Simulation summary

When orthorhombic LaIrSi2 [Cmcm, #63] is calculated with DFT-r2SCAN, the volume is 19 Å³ per atom. When orthorhombic ScMn2 [Ama2, #40] is calculated with DFT-r2SCAN, the volume is 17 Å³ per atom.